DFT results

| compound | system | method | remark | permeation energy barrier ΔE_perm (top of the easiest pathway through the glass, with the free gas as zero) [eV] | diffusion activation energy E_D (maximum along the most favourable pathway through the glass, measured from the most stable site) [eV] |
|---|---|---|---|---|---|
| compacted amorphous SiO2 | one CH4 molecule, passing through a ring of 10 Si and 10 O at one periodic cell's bottleneck, centred 2.04 Å from the nearest atom of the undisturbed structure, closest contact 2.18 Å between H of the gas and O of the glass | r2SCAN on r2SCAN+rVV10 geometries | not checked against measurements; the glass is a bond-switching model | 2.33 | 2.24 |